| formula | space group | system | theory | remark | result |
|---|---|---|---|---|---|
| low-density non-crystalline InGaZnO₄ (mass density 5.53 g/cm³) | - | O atom (bonded to 2 Ga and 1 Zn; 2.66 Å from the defect) at an O vacancy (charge 0; the missing O was bonded to 2 Ga and 2 Zn; nearest metals Ga at 1.2 Å, Zn at 1.8 Å, Zn at 1.9 Å, Ga at 2.6 Å and Ga at 2.9 Å) | HSE06 on r²SCAN geometries | such values missed their lab check; a learned potential made the glass | oxygen-17 quadrupolar coupling C_Q 5.27 MHz |
| vacancy-compensated B-doped HfO₂ (monoclinic, P21/c) with 6.25% B on cation sites and 1.56% vacancies on O sites | - | fully relaxed, single Hf₃₀B₂O₆₃ SQS | HSE06 on r²SCAN+rVV10 geometries | not checked against measurements | energy referenced to the polar Pca21 structure -69.7 meV per formula unit |
| MoCl₅ adsorbed on the hydroxylated monoclinic ZrO₂ (-111) surface (4.5 bridging OH/nm²) | - | intact molecule, surface coverage 0.75 nm^-2 | r²SCAN+rVV10 | not checked against measurements; a bond of the surface opens | electronic adsorption energy ΔE_ads, exothermic negative -3.28 eV |
| atomic O adsorbed on Ir(111) precovered with 9.7 O per nm² | - | 1.03 nm² cell | rev-vdW-DF2 | the search may have missed a lower arrangement of the layer | Bader net charge Q_ads -0.72 e; adsorption-induced work function change 0.01 eV; highest harmonic vibrational frequency of the adsorbate 510 cm^-1 |
| dissociation of adsorbed Si₂H₆ into 2 adsorbed SiH₃ on Mo(110) at an O precoverage of 10.7 nm⁻² | - | supercell area of 1.12 nm² | harmonic transition-state theory on r²SCAN+rVV10//rev-vdW-DF2 | the same calculation in rev-vdW-DF2 missed its lab check on clean surfaces' barriers; the layer rearranges into a higher form than its reference, and a lower one may exist; an adsorbed state may be short-lived; the layer has a lower arrangement that the search missed | log10(k_rev/s⁻¹) at 300 °C, per site at unit coverages -8.9 |
| amorphous In-Zn oxide (In:Zn = 1:2) | - | Zn atom (bonded to 4 O at 1.94 to 2.05 Å), defect-free, quenched sample 1 | HSE06 on r²SCAN geometries | such values missed their lab check; a learned potential made the glass | ⁶⁷Zn NMR quadrupolar coupling parameter C_Q 20.2 MHz |
| the gas-phase dissociative ionization e⁻ + Al(iPr)Cl → AlCl + iPr⁺ + 2 e⁻ | - | - | ωB97M-V//ωB97X-D3(BJ) | not checked against measurements | thermochemical reaction threshold ΔE(0 K) 8.15 eV |
| an isolated pair of neutral C and Ru atoms | - | lowest electronic state found, relative to the separate atoms | scalar-relativistic MP2 | not checked against measurements | pair interaction energy at an interatomic distance of 0.15 Å 8711.0 eV; pair interaction energy at an interatomic distance of 0.2 Å 5136.7 eV; pair interaction energy at an interatomic distance of 0.25 Å 3267.1 eV; pair interaction energy at an interatomic distance of 0.3 Å 2144.1 eV; pair interaction energy at an interatomic distance of 0.35 Å 1453.7 eV; pair interaction energy at an interatomic distance of 0.4 Å 1018.7 eV |
| a-Ta₂O₅ slab with 4.7 surface OH per nm² | - | reaction [C2H5O]* + Hf(NMe2)4 → NMe2* + [C2H5O]Hf(NMe2)3 (Hf(NMe2)4 = tetrakis(dimethylamido)hafnium) at a full inhibitor layer of ethanol (bound by EtOH + OH* → C2H5O* + H2O; 4.7 per nm²), surface cell area 1.27 nm², p = 10 Pa | transition-state theory on HSE06-D3(BJ)//r²SCAN+rVV10 | not checked against measurements; from a constrained structure, not a true saddle; in the adsorbed product the ligand only bridges to the surface; one patch of a glass that a learned potential made; the products lie above the transition state; the slab has a lower form; with estimated vibrations | log10 of the net rate per site in s⁻¹ at 150 °C, ignoring competing reactions -6.2; log10 of the net rate per site in s⁻¹ at 250 °C, ignoring competing reactions -6.3; log10 of the net rate per site in s⁻¹ at 350 °C, ignoring competing reactions -6.4 |
| Si0.5Ge0.5(100)-(2×1), with one H on each dimer atom | - | etch step Cl2(g) → Cl (on a further Ge) + Cl (on a further Si), with the surface's Ge-Si parted (the first reaction of Cl2 near the Ge-Si dimer bond of (*Si)2(*SiH)GeH), at a site where one Ge atom starts bonded to H at 1.54, Si at 2.40, Si at 2.41, Si at 2.44 Å, 1.22 nm² cell | transition-state theory on r²SCAN+rVV10 | this method missed its lab check on barriers; another bond may react more easily; one random arrangement of the alloy | log10 of the pseudo-first-order rate constant in s⁻¹ per free site, from the gas at 1 Torr and 25 °C 0.6; log10 of the pseudo-first-order rate constant in s⁻¹ per free site, from the gas at 1 Torr and 250 °C 1.4; log10 of the pseudo-first-order rate constant in s⁻¹ per free site, from the gas at 1 Torr and 600 °C 2.0; log10 of the rate constant (s⁻¹) from the adsorbed state at 25 °C 6.6; log10 of the rate constant (s⁻¹) from the adsorbed state at 250 °C 8.9; log10 of the rate constant (s⁻¹) from the adsorbed state at 600 °C 10.1 |
| the reaction SiH2Cl2* → SiH2Cl* + Cl* on Si-terminated CoSi2(111) precovered with 16.1 Si per nm² | - | 1.12 nm² cell | r²SCAN+rVV10//rev-vdW-DF2 | the same calculation in rev-vdW-DF2 missed its lab check on clean surfaces' barriers | E_TS − E_IS, with the adsorbed reactant as initial state 0.79 eV; E_a,rev (from separately adsorbed products) 1.81 eV; E_TS − E(gas-phase reactant) 0.45 eV |
| wurtzite-type GaN with strontium substituted on 12.5% and zirconium on 12.5% of the cation sites | - | stress-free, Ga₃₆Sr₆Zr₆N₄₈ SQS supercell, one configuration, monodomain | r2SCAN | not checked against measurements | stress-form piezoelectric constant (e33) 0.90 C m⁻²; stress-form piezoelectric constant (e31) -0.42 C m⁻²; stress-form piezoelectric constant (e15) -0.28 C m⁻²; e31,eff of a substrate-clamped thin film -0.79 C m⁻² |
| Si–N scission reaction between F⁻ and a water-solvated silicon nitride cluster (Si(NHSiH₃)₂(NH₂)-NH₂) | - | associative attack at 1 molar etchant, with 3 more water molecules included explicitly | ωB97M-V/SMD//B3LYP-D4 | this method missed its lab check | electronic complexation energy (reactant complex minus separated reactants) -42.2 kJ mol⁻¹; ΔE_elec of TS1 (Si-F formation) vs. separated reactants -19.5 kJ mol⁻¹; ΔE_el (separated reactants → INT1 adduct) -41.9 kJ mol⁻¹; ΔE(TS2, H transfer) relative to separated reactants -28.5 kJ mol⁻¹; E_elec rel. to isolated reactants (2nd intermediate, adduct) -47.4 kJ mol⁻¹; ΔE(TS3, Si–N cleavage) relative to isolated reactants -7.8 kJ mol⁻¹ |
| P21/c monoclinic HfO₂ with 6.25% La and 6.25% Gd cation-site substitution and 3.12% compensating O-site vacancies | - | fully relaxed, single Hf₂₈La₂Gd₂O₆₂ SQS | r²SCAN+rVV10 | - | La effective coordination number 6.4; mean La bond length 2.397 Å; Hf effective coordination number 6.5; mean Hf bond length 2.122 Å; Gd effective coordination number 6.4; mean Gd bond length 2.297 Å |
| GaZnY | #194 | crystal structure from r2SCAN | r2SCAN | - | ⟨v_F⟩ 6.14 ×10⁵ m/s |
| BCl₃/Rh(211) | - | - | rev-vdW-DF2 | this method missed its lab check | adsorbate binding energy (negative = attractive) -1.79 eV; ΔE_f (vs. HCl(g), BH₃(g), H₂(g)) -4.20 eV |
| ionizing electron–Sn(NH₂) collision yielding NH₂⁺ + Sn + 2e in the gas phase | - | - | PBE0-D3(BJ)//ωB97X-D3(BJ) | not checked against measurements; an atom's spin-orbit lowering may be too small | thermochemical reaction threshold ΔE(0 K) 14.07 eV |
| amorphous In-Zn oxide (In:Zn = 1:1) | - | O atom (bonded to 2 In and 2 Zn; 2.84 Å from the defect) at interstitial H (charge -1; as H on metal; nearest metals In at 1.8 Å, Zn at 2.3 Å, Zn at 2.6 Å, Zn at 2.7 Å and In at 3.2 Å) | r2SCAN | such values missed their lab check; a learned potential made the glass; usually not the lowest form at this charge | oxygen-17 quadrupolar coupling C_Q -2.44 MHz; quadrupolar asymmetry parameter η_Q 0.78 |
| monoclinic gallium oxide | - | In_Ga, Ga(oct) site, charge state 0, directional average | r²SCAN + T-matrix and Boltzmann transport | this method missed its lab check | lattice thermal conductivity at 300 K for a defect concentration of 1 × 10¹⁷ cm⁻³ 18.7 W/m-K; lattice thermal conductivity (LTC) with 1 × 10^18 defects/cm^3 at T = 300 K 18.7 W/m-K; phonon thermal conductivity at 300 K and a defect density of 1 × 10¹⁹ cm⁻³ 18.5 W/m-K; phonon thermal conductivity at 300 K and a defect density of 1 × 10²⁰ cm⁻³ 16.9 W/m-K; k_L (300 K, defect conc. 1e21 cm⁻³) 11.6 W/m-K |
| Al₂SiO₅ with an amorphous structure | - | reaction Si-O + HF → Si-F + H-O of one molecule with one Si-O bond, for cleavage of one 1.61 Å bond chosen for its low final-state energy, with attack on Si bound to 4 O and the leaving O bridging 1 Si and 1 Al at 155° | r²SCAN+rVV10 | a learned potential made the glass; other bonds change too; the molecule splits at another bond first | ZPE(products) − ZPE(free reactant molecule) − ZPE(empty glass) 0.12 eV |
| isolated Os⁰–Au⁰ atom pair | - | lowest unrestricted SCF solution located | scalar-relativistic r²SCAN | - | total spin squared ⟨S²⟩ at an interatomic distance of 0.45 Å 0.76; total spin squared ⟨S²⟩ at an interatomic distance of 0.5 Å 0.75; total spin squared ⟨S²⟩ at an interatomic distance of 0.6 Å 0.75; total spin squared ⟨S²⟩ at an interatomic distance of 0.7 Å 3.76; total spin squared ⟨S²⟩ at an interatomic distance of 0.8 Å 3.76; total spin squared ⟨S²⟩ at an interatomic distance of 0.9 Å 3.76 |
| self-trapped holes (a peroxide at charge +2) in amorphous Ga-Zn oxide (Ga:Zn = 2:1) | - | on atoms within a few Å of an O site at the top of the valence band, originally bonded to Ga at 1.86 Å, Zn at 1.88 Å, Zn at 2.00 Å, Fermi level at the conduction band minimum, against the perfect film | HISS | a learned potential made the glass; not checked against measurements, and a related check on crystals missed; a single hole may be bound too weakly; one site in one model; includes a lasting rearrangement of the glass; a lower form of another sort isn't counted | defect formation energy E^f[X^q] for q = +1 2.95 eV |
| gaseous AsH2 | - | name: arsenic dihydride | ωB97X-D3(BJ) | - | central atom–ligand distance d(As–H) 1.521 Å; ∠H–As–H 91 deg |
| wurtzite-type ZnO with sodium substituted on 16.7% and gallium on 16.7% of the cation sites | - | fully relaxed, single Zn₃₂Na₈Ga₈O₄₈ SQS | r²SCAN+rVV10 | - | mean atomic charge of Zn from Bader analysis 1.28 e; mean atomic charge of Na from Bader analysis 0.86 e; mean atomic charge of Ga from Bader analysis 1.90 e; mean atomic charge of O from Bader analysis -1.31 e |